RPBE run on C impurity at the bcc-W Σ19(116)[1-10] STGB, 1 solute atom per 0.62 nm² (remark: the same calculation in r2SCAN missed its lab check) finished: E_seg at the most stable segregation site, relative to an interstitial site in bulk W (negative if bound) = -2.54 eV